formula  symmetry  system  theory  remark  highest Γ-point phonon frequency [cm⁻¹]  lab value
WFe₅  P-62m, hexagonal  keeping the WNi₅ lattice  GGA-PBEsol  without LO-TO splitting  287  -
ordered Mg₀.₄Cd₀.₄Zn₀.₂Se  I-4m2, tetragonal  -  GGA-PBEsol  without LO-TO splitting  322  -
MgScCu₄  F-43m, cubic  uniaxial [111] strain of +2%  HSE06  without LO-TO splitting  277  -
Hf₂PdAl₃  R-3m, rhombohedral  -  r²SCAN  without LO-TO splitting  476  -
KRbMg3GeP4  P2  +2.4% uniaxial strain along [001], other dimensions held  r²SCAN  without LO-TO splitting  379  -
Li2MgZnH6  R3  -  N12  without LO-TO splitting  1459  -
NaRa₂O₆I  Fm-3m, cubic  -  r²SCAN  without LO-TO splitting  696  -
InSe  R-3m  -  PET-OMAD-S+D3(BJ) (machine-learned potential)  without LO-TO splitting  227  InSe (γ (3R), R3m): highest zone-centre phonon = 225 cm⁻¹ (single crystal, A1 nonpolar mode, Raman scattering)
Ga2Al3P5  Cm  on the lattice of Ga2Al3As5  GGA-PBEsol  without LO-TO splitting  384  -
ordered Mg₀.₂₅Hg₀.₇₅Te  P-4m2, tetragonal  -  PBEsol+D3(BJ)  without LO-TO splitting  268  -
V4GaGe  P4/mmm  +1% biaxial strain in the (001) plane  GGA-PBEsol  without LO-TO splitting  329  -
Ag₂PbBr₄  C2/m, monoclinic  +1.5% equibiaxial strain in (010)  HSE06  without LO-TO splitting  151  -